{"formula": "CsNbS2", "sg": "P-6m2", "xc": "MGGAC", "computed smallest valence-to-conduction band gap at the same k-point [eV]": 1.120}
{"formula": "CGe4Si", "sg": "P3m1", "xc": "DFT-PBEsol", "average volume per atom [Å³ per atom]": 18.6}
{"formula": "Hf3TaO", "sg": "Pm-3m", "case": "+1.5% uniaxial strain along [110]", "xc": "DFT (r2SCAN)", "density of electronic states g(E) within roughly 0.2 eV on either side of the Fermi level [states/eV per atom]": 0.440, "E_strain [meV/atom]": 2.742, "axial stress under uniaxial loading (tensile positive) [GPa]": 3.356}
{"formula": "SrLuZn2Ga2", "sg": "P-3m1", "xc": "DFT (r2SCAN)", "ρ(300 K) [μΩ cm]": 26.3}